Simulation summary

first transition state in the aqueous cleavage of the Si-Si bond of SiHF-Si on an edge of a ten-atom cage cut from silicon and capped with H, as on a (100) face (a cluster model of silicon) by water (helped by H3PO4), 3 further explicit waters, etchant at 1 mol/L, associative path; at this point: Si-O forms and H transfer
functional: B3LYP-D4/C-PCM
interatomic distance r(Si-Si) for the bond to the departing group: 2.383 Å
unsigned wavenumber of the imaginary mode: 90 cm-1
interatomic distance r(Si-O) for the developing bond: 1.942 Å
bond angle between the attacking and departing groups: 147 degrees

the second transition state in the aqueous oxidation of the Si-Si bond of SiH(OSiH3)2-SiH3 (a cluster model of silicon's native oxide) by peracetic acid with HF, 3 further explicit waters, etchant at 1 mol/L, its parts already together, multistep oxidation; at this point: Si-O forms, Si-Si breaks, O-O breaks and H transfer
functional: B3LYP-D4/C-PCM
interatomic distance r(Si-Si) for the bond to the departing group: 2.427 Å
unsigned wavenumber of the imaginary mode: 470 cm-1